crystal  space group  system  theory  remark  result
FeCoB$_2$  Pmn2$_1$, orthorhombic  +1.5% biaxial strain in the (001) plane  DFT (PBE)  -  lattice constant a 3.036 Å; lattice constant b 5.396 Å; lattice constant c 3.913 Å; density 7.067 g/cm³; mean distance to the nearest neighbour 1.962 Å; shortest distance from B to its first shell of neighbours 1.823 Å
AlB7P8  Fmm2  -  PBE+D3(BJ)  -  formation energy 0.1 eV/atom
ordered In$_{0.5}$Ga$_{0.5}$P$_{0.75}$As$_{0.25}$  Pmm2, orthorhombic  -1% uniaxial strain along [100]  DFT (PBEsol)  -  volume 23 Å³/atom
CoNi3Al4  P4/mmm  -  DFT (PBEsol)  -  lattice constant a 2.846 Å; lattice constant c 11.46 Å; density 6.132 g/cm³; mean distance to the nearest neighbour 2.467 Å; shortest distance from Al to its first shell of neighbours 2.457 Å; longest distance from Al to its first shell of neighbours 2.482 Å
HgZn$_5$S$_6$  Pm, monoclinic  -  rSCAN  -  hole mass (harmonic mean over directions) 0.449 m_e
NbSnS$_4$  P3m1, trigonal  -  PBE+D3(BJ)  -  calculated band gap 0.0 eV
ordered Mg$_{0.5}$Zn$_{0.5}$Te  Pmn2$_1$, orthorhombic  -  PET-OMat-S+D3(BJ) (machine-learned potential)  -  formation energy -0.6 eV/atom
CaLaSn6  P4/mmm  +2% biaxial strain in the (110) plane  DFT (PBE)  -  density of states within about 0.2 eV of the Fermi level 0.494 states/eV per atom
NaMg$_{14}$Nb  P$\bar{6}$m2, hexagonal  -1.5% biaxial strain in the (11-20) plane  DFT (PBEsol)  -  density of states within about 0.4 eV of the Fermi level 0.528 states/eV per atom; mean in-plane stress, positive in tension -0.604 GPa
Ge$_2$Sn  I4/mmm, tetragonal  -  optB88-vdW  -  density of states within about 0.2 eV of the Fermi level 0.589 states/eV per atom
TaNbW2O8  Cmm2  +2% biaxial strain in the (010) plane  PET-OMat-S (machine-learned potential)  doubtful: it relaxed to a cell whose proportions differ from the given one's by over 8%  energy relative to the unstrained cell 14.74 meV/atom; mean in-plane stress, positive in tension 8.969 GPa
LaNi$_2$Sn$_2$  I4/mmm, tetragonal  -  DFT (PBEsol)  -  volume 20 Å³/atom